First-principles data

| crystal | space group | theory | result |
|---|---|---|---|
| NbTi4N2 | #166 | r²SCAN | Nb atomic magnetic moment μ(Nb) 0.03 Bohr magnetons |
| UHSBr | #160 | r2SCAN+rVV10 | U atomic magnetic moment μ(U) 1.63 Bohr magnetons; S atomic magnetic moment μ(S) -0.07 Bohr magnetons; Br atomic magnetic moment μ(Br) -0.04 Bohr magnetons |
| MnCrP | #189 | r²SCAN | Cr atomic magnetic moment μ(Cr) 3.14 Bohr magnetons; Mn atomic magnetic moment μ(Mn) -3.18 Bohr magnetons |
| AmScO3 | #62 | r²SCAN | Am atomic magnetic moment μ(Am) 5.40 Bohr magnetons |
| tetragonal Heusler SnFeRh2 | - | r²SCAN | Rh atomic magnetic moment μ(Rh) 0.43 Bohr magnetons; Fe atomic magnetic moment μ(Fe) 3.38 Bohr magnetons |
| Ba2ZnPuS5 | Cmc21 | r2SCAN+rVV10 | Pu atomic magnetic moment μ(Pu) 4.01 Bohr magnetons |
| RuAuZn2 | P4/mmm | r²SCAN | Ru atomic magnetic moment μ(Ru) 0.25 Bohr magnetons |
| Sc2CeLi3Se6 | #12 | r²SCAN | Ce atomic magnetic moment μ(Ce) 1.01 Bohr magnetons |
| C10H32CoN6O16S2 | #2 | r2SCAN+U+rVV10 | Co atomic magnetic moment μ(Co) 2.65 Bohr magnetons |
| In3NiNa4O8 | #166 | r2SCAN+U | Ni atomic magnetic moment μ(Ni) 1.36 Bohr magnetons |
| CrIn2Br4 | #139 | r2SCAN+U+rVV10 | Cr atomic magnetic moment μ(Cr) 3.64 Bohr magnetons |
| ZnCrPuO6 | P-31c | r²SCAN | Cr atomic magnetic moment μ(Cr) 2.10 Bohr magnetons; Pu atomic magnetic moment μ(Pu) 1.70 Bohr magnetons; O atomic magnetic moment μ(O) -0.10 Bohr magnetons |
| TiInRb2Cl6 | #14 | r2SCAN+U+rVV10 | Ti atomic magnetic moment μ(Ti) 0.84 Bohr magnetons |
| UY3Tl3Te8 | #166 | r2SCAN+rVV10 | U atomic magnetic moment μ(U) 2.18 Bohr magnetons |
| CeCl3·7H2O | #2 | r2SCAN+rVV10 | Ce atomic magnetic moment μ(Ce) 0.96 Bohr magnetons |
| Pu3CuRb2O12 | #2 | r2SCAN+U | Cu atomic magnetic moment μ(Cu) 0.58 Bohr magnetons |
| GaNiAgF6 | #163 | r2SCAN+U | Ni atomic magnetic moment μ(Ni) 1.75 Bohr magnetons; F atomic magnetic moment μ(F) 0.03 Bohr magnetons |
| ZrCo2Ge | #225 | r²SCAN | Co atomic magnetic moment μ(Co) 1.21 Bohr magnetons; Zr atomic magnetic moment μ(Zr) -0.15 Bohr magnetons; Ge atomic magnetic moment μ(Ge) 0.04 Bohr magnetons |
| IrRb2Br2F4 | #139 | r²SCAN | Ir atomic magnetic moment μ(Ir) 0.53 Bohr magnetons; F atomic magnetic moment μ(F) 0.06 Bohr magnetons |
| Zn2Ni2Ca3P4 | #164 | r²SCAN | Ni atomic magnetic moment μ(Ni) 0.21 Bohr magnetons |
| Cr4CuO12 | #5 | r2SCAN+U | Cu atomic magnetic moment μ(Cu) -0.58 Bohr magnetons |
| Fe9ZrHf2 | #166 | r²SCAN | Hf atomic magnetic moment μ(Hf) -0.58 Bohr magnetons; Zr atomic magnetic moment μ(Zr) -0.61 Bohr magnetons |
| CrCa2F6 | #136 | r2SCAN+U | Cr atomic magnetic moment μ(Cr) 3.17 Bohr magnetons |
| CeLa2K3S6 | #12 | r2SCAN+rVV10 | Ce atomic magnetic moment μ(Ce) 0.99 Bohr magnetons |